1. (101) face of alpha-cristobalite SiO2 with 2.4 O-bound trimethylsilyl groups and 2.4 OH groups per square nanometre, O atom (in C2HF3O2; bonded to C, and to Si of the surface) of reacted CF3COOH (turned into C3H4F3O2 (with CH3 from the slab, on Si)), 0.61 nm⁻² coverage: r²SCAN on r²SCAN+rVV10 geometries (remark: one of several forms of this termination; other products may be lower) ground-state partial charge on O from Bader analysis -1.39 e, q_Bader(O) with the core hole (hole charge included) -0.79 e, Bader electron gain ΔN of the adsorbate in response to core ionization (overestimates the transferred charge) 0.32